Calculated properties

According to r²SCAN, a neutral Nb vacancy (V_Nb) (site 5 of 5) in Nb12MoAl3 (space group No. 47) (32-atom cell) has a DOS near EF (about ±0.4 eV) of 0.923 states/eV per atom.